{"compound": "SrYInSnO₆", "space_group": "R3", "method": "r²SCAN", "mass per unit volume [g/cm^3]": 5.949, "mean nearest-neighbour (NN) spacing [Å]": 2.147, "a-axis length [Å]": 5.712, "cell length c [Å]": 15.00, "avg. NN distance at the Y site (6 neighbors) [Å]": 2.272}
{"compound": "Ir₃Ga intermetallic", "space_group": "P4/mmm", "method": "r²SCAN", "mass per unit volume [g/cm^3]": 18.97, "mean nearest-neighbour (NN) spacing [Å]": 2.689, "a-axis length [Å]": 2.755, "cell length c [Å]": 7.456, "avg. NN distance at the Ga site (12 neighbors) [Å]": 2.707}
{"compound": "LiZnH₃ (lithium zinc hydride)", "space_group": "R3̄c", "method": "r²SCAN", "mass per unit volume [g/cm^3]": 2.600, "mean nearest-neighbour (NN) spacing [Å]": 1.684, "a-axis length [Å]": 4.835, "cell length c [Å]": 14.26, "avg. distance from Zn to its 6 NNs [Å]": 2.239}
{"compound": "Co₅PtCu₆ intermetallic", "space_group": "P6̄2m", "method": "PBEsol", "mass per unit volume [g/cm^3]": 10.63, "mean nearest-neighbour (NN) spacing [Å]": 2.493, "a-axis length [Å]": 4.334, "cell length c [Å]": 8.367, "avg. distance from Co to its 12 NNs [Å]": 2.517, "avg. distance from Pt to its 12 NNs [Å]": 2.545}
{"compound": "Ta₂NiAl₃ intermetallic", "space_group": "R3̄m", "method": "r²SCAN", "mass per unit volume [g/cm^3]": 9.502, "mean nearest-neighbour (NN) spacing [Å]": 2.593, "a-axis length [Å]": 5.077, "cell length c [Å]": 11.78, "avg. NN distance at the Ni site (6 neighbors) [Å]": 2.450}
{"compound": "Rh2ZnAl", "space_group": "Fm-3m", "system": "-1% uniaxial strain along [001]", "method": "r²SCAN", "mass per unit volume [g/cm^3]": 9.408, "mean nearest-neighbour (NN) spacing [Å]": 2.576, "shortest Al–X distance (X in the first shell) [Å]": 2.576, "maximum first-shell bond length around aluminum [Å]": 2.576, "average Poisson strain [%]": 0.313}
{"compound": "HfTi2GaB", "space_group": "P4/mmm", "method": "r²SCAN", "mass per unit volume [g/cm^3]": 7.239, "mean nearest-neighbour (NN) spacing [Å]": 2.329, "a-axis length [Å]": 4.262, "cell length c [Å]": 4.480, "avg. NN distance at the Ga site (12 neighbors) [Å]": 3.066}
{"compound": "PtAu2Zn3", "space_group": "P4/mmm", "method": "r²SCAN", "mass per unit volume [g/cm^3]": 14.36, "mean nearest-neighbour (NN) spacing [Å]": 2.699, "a-axis length [Å]": 2.919, "cell length c [Å]": 10.66, "avg. NN distance at the Pt site (8 neighbors) [Å]": 2.653}
{"compound": "ordered CsRb₀.₅Na₁.₅As", "space_group": "R3̄m", "method": "HSE06", "mass per unit volume [g/cm^3]": 2.928, "mean nearest-neighbour (NN) spacing [Å]": 3.189, "a-axis length [Å]": 6.708, "cell length c [Å]": 24.89, "avg. distance from Cs to its 13 NNs [Å]": 4.108, "avg. distance from Rb to its 13 NNs [Å]": 4.293}
{"compound": "Mg2AuIn", "space_group": "Fm-3m", "method": "r²SCAN", "mass per unit volume [g/cm^3]": 7.635, "mean nearest-neighbour (NN) spacing [Å]": 2.942, "a-axis length [Å]": 6.793, "avg. NN distance at the In site (8 neighbors) [Å]": 2.942}
{"compound": "ZrCuAg intermetallic", "space_group": "I4mm", "method": "r²SCAN", "mass per unit volume [g/cm^3]": 8.514, "mean nearest-neighbour (NN) spacing [Å]": 2.756, "a-axis length [Å]": 3.398, "cell length c [Å]": 8.871, "avg. NN distance at the Cu site (10 neighbors) [Å]": 2.832}
{"compound": "Sc3AuIn2Al3", "space_group": "P-62m", "method": "r²SCAN", "mass per unit volume [g/cm^3]": 5.976, "mean nearest-neighbour (NN) spacing [Å]": 2.751, "a-axis length [Å]": 6.999, "cell length c [Å]": 4.207, "avg. NN distance at the Au site (9 neighbors) [Å]": 2.735}